First-principles data

With r2SCAN on r2SCAN+rVV10 geometries, we obtain for a C atom (bonded to 3 C and Pt) of intact adsorbed Pt(MeCp)Me3 on clean (0001) surface of ruthenium (areal coverage of 0.99 per square nanometer) (remark: partly dissociated, with a bond stretched by over 18%; at best metastable, as a reacted form is lower) an initial-state Bader charge of C (no core hole) of -0.02 e, a Bader atomic charge q(C) in the core-hole final state, hole charge counted of -1.15 e and a number of electrons gained by the adsorbate on core-hole formation from Bader analysis, which overestimates the charge transfer of 0.79.